When the aqueous reaction HCl + Ga(OH)2(OGaF2(H2O))(H2O) → GaF2Cl(H2O) + Ga(OH)3(H2O) (undissociated molecules at 1 mol/L in pure water, no explicit solvent) is calculated with PBE0-D3(BJ)/SMD//B3LYP-D4 (remark: checked against only a few measurements), the free-energy change ΔG from reactants to products at 25 °C is -20.6 kJ mol⁻¹.
When the reaction Si(OH)3(OCH2CH3) + H2O → CH3CH2OH + Si(OH)4 in aqueous solution (in pure water, 1 M undissociated molecules, continuum solvation only) is calculated with DLPNO-CCSD(T)/CBS//B3LYP-D4 plus ωB97M-V/SMD solvation (remark: checked against only a few measurements), the free-energy change ΔG from reactants to products at 25 °C is -8.7 kJ mol⁻¹.